According to DFT (PBEsol), ZrV2C2 [Immm] (on the lattice of ZrTa2C2) has a DOS within ~0.2 eV of E_F of 0.472 states/eV per atom, a direction-averaged Drude plasma frequency of 3.266 eV and a ρ × λ (directional average) of 17.10 10⁻¹⁶ Ω m².

According to mBEEF, ScGa2AlN4 [Cmmm] has an effective mass of electrons of 0.22 m₀.

According to MACE-MPA-0 (machine-learned potential), tetragonal Sr₃Sc₂Li₂O₅Se₂ [I4/mmm] has a second-order elastic constant C44 of 45.04 GPa, a VRH Poisson's ratio of 0.242, a polycrystalline P-wave velocity of 5.583 km s⁻¹, a transverse sound velocity v_t of the polycrystalline aggregate of 3.256 km s⁻¹ and a Debye temperature from elastic constants of 419.5 K.

According to DFT (PBEsol), wurtzite BSb has a theoretical minimum direct energy gap of 1.292 eV.

According to DFT (PBEsol), β-SbO₂ has an average high-frequency dielectric constant of 5.466 and a n_avg (long-wavelength limit, mean over directions) of 2.338. As measured, SbO2 (cervantite, Pna21) has a refractive index of 2 (at 589 nm).

According to revTPSS, cubic CaLaPdCu [F-43m] has a theoretical energy gap of 0.00 eV.

According to MACE-MPA-0 (machine-learned potential), tetragonal Nb₃C₂ [P4/mbm] (fixed Nb₃B₂ cell) (remark: without LO-TO splitting) has a highest optical phonon frequency at Γ of 531 cm⁻¹.

According to DFT (PBEsol), tetragonal Ta₃W₂Ru [P4/mmm] has a DOS within ~0.2 eV of E_F of 0.530 states/eV per atom, a modulus of rigidity (Hill average) of 99.88 GPa, a Hill-averaged Young's modulus of 266.6 GPa, a second-order elastic constant C11 of 415.9 GPa, a second-order elastic constant C12 of 217.6 GPa and a second-order elastic constant C13 of 178.4 GPa.

According to DFT (PBEsol), tetragonal SrAgSi₃ [I4mm] has an average volume per atom of 19.2 Å³ per atom.

According to AM05, orthorhombic MgGaAl [Imma] has a DOS within ~0.2 eV of E_F of 0.373 states/eV per atom.

At the DFT (r2SCAN) level, monoclinic BeCd₂Se₃ [Cc] shows a static dielectric constant ε_0 of 9.8.

At the DFT (PBEsol) level, tetragonal Cs₂PbF₂Cl₂ [I4/mmm] shows a wavenumber of the lowest-lying optical phonon at the Brillouin zone centre (negative if imaginary) of 36.32 cm⁻¹, an average high-frequency dielectric constant of 3.030, a n_avg (long-wavelength limit, mean over directions) of 1.741 and a birefringence Δn (n_e − n_o) of 0.072.

At the r2SCAN+SOC level, orthorhombic TaWAl [Fmm2] shows a DOS within ~0.2 eV of E_F of 0.382 states/eV per atom.

At the MS2 level, tetragonal Rh₂CuAl₄ [P4/mmm] (remark: doubtful) shows a DOS within ~0.2 eV of E_F of 0.390 states/eV per atom.

According to DFT (PBEsol), orthorhombic ordered YFe₂Sn₀.₅Si₁.₅ [Amm2] (remark: doubtful: it relaxed to a cell whose proportions differ from the given one's by over 8%) has a DOS within ~0.2 eV of E_F of 0.987 states/eV per atom, a spin polarization near the Fermi level of -32.65 %, a modulus of rigidity (Hill average) of 54.73 GPa, a Hill-averaged Young's modulus of 145.5 GPa, a largest on-site spin moment of 0.328 μ_B and a VRH Poisson's ratio of 0.329.

According to mTASK, trigonal Cd₆SSe₄Te [P3m1] has a hole effective mass m_h* harmonically averaged over directions of 0.404 m₀.

According to DFT (PBEsol), trigonal BaMg₂SbBi [P3m1] has a second-order elastic constant C13 of 21.99 GPa, a second-order elastic constant C33 of 64.33 GPa, a second-order elastic constant C44 of 27.44 GPa, a VRH Poisson's ratio of 0.235, a polycrystalline P-wave velocity of 3.633 km s⁻¹ and a transverse sound velocity v_t of the polycrystalline aggregate of 2.139 km s⁻¹.

According to r2SCAN+D3(BJ)-ATM, Cu2ZnGeTe4 [I-4] (+1% uniaxial strain along [100]) has an average volume per atom of 26.9 Å³ per atom.

According to hybrid DFT (HSE06), trigonal ordered ScGa₀.₅Al₁.₅P₃ [P31m] has a second-order elastic constant C44 of 24.28 GPa, a highest Gamma-point phonon wavenumber of the calculated cell of 406.4 cm⁻¹, a VRH Poisson's ratio of 0.347, a polycrystalline P-wave velocity of 6.628 km s⁻¹, a transverse sound velocity v_t of the polycrystalline aggregate of 3.206 km s⁻¹ and a Debye temperature from elastic constants of 380.8 K.

At the DFT (r2SCAN) level, orthorhombic BeHgMgTe₃ [Imm2] shows an effective mass of electrons of 0.14 m₀.

According to DFT (r2SCAN), orthorhombic IrAl₇ [Cmmm] has a Debye temperature from elastic constants of 426.5 K.

According to DFT (PBEsol), hexagonal Mo₄AlSiN₂ [P-6m2] has a wavenumber of the lowest-lying optical phonon at the Brillouin zone centre (negative if imaginary) of 22.52 cm⁻¹.

At the DFT (r2SCAN) level, tetragonal AuIn [P4/nmm] shows a DOS within ~0.4 eV of E_F of 0.291 states/eV per atom.

At the DFT (r2SCAN) level, MgPt3In2 [P-3m1] shows a DOS within ~0.2 eV of E_F of 0.341 states/eV per atom, a direction-averaged Drude plasma frequency of 7.696 eV, an in-plane Drude plasma frequency of 7.709 eV, an intraband plasma energy for polarisation parallel to the c axis of 7.669 eV, a ρ × λ (directional average) of 8.779 10⁻¹⁶ Ω m² and a resistivity–mean free path product in the basal plane of 8.733 10⁻¹⁶ Ω m².

At the AM05 level, wurtzite CdS (+2% [0001] uniaxial strain) shows a strain energy E_s of 1.962 meV/atom and a uniaxial stress (tension positive) of 1.410 GPa.

At the DFT (PBEsol) level, LaGe5 [Immm] (+2.25% biaxial strain in the (100) plane, other dimensions held) (remark: without LO-TO splitting) shows a highest optical phonon frequency at Γ of 200 cm⁻¹.

According to EV93, Sr2MnTeO6 [I4/m] (remark: not the ground state) has a magnetic moment per atom of 0.50 μB/atom.

At the DFT (r2SCAN) level, monoclinic ordered YMo₀.₅W₀.₅O₄ [C2] (remark: doubtful: two programs disagree under PBEsol) shows a spin polarization near the Fermi level of 42.45 % and a largest on-site spin moment of 1.067 μ_B.

According to r2SCAN+D3(BJ), trigonal CsMgRhCl₆ [P312] has a formation energy per atom of -1.67 eV atom⁻¹.

According to DFT (r2SCAN), tetragonal Mg₄Zn₃O₇ [I4/mmm] ((001)-plane biaxial strain: -3%) has a perpendicular strain ε_⊥ along the (001) normal of 2.867 %.

At the DFT (r2SCAN) level, tetragonal SrMo₂Ge₂C [P4/mmm] shows an average volume per atom of 17.2 Å³ per atom.

According to hybrid DFT (HSE06), rhombohedral ordered IrPTe₀.₇₅S₀.₂₅ [R3] ((0001)-plane biaxial strain: -3%) (remark: without LO-TO splitting) has a highest optical phonon frequency at Γ of 439 cm⁻¹.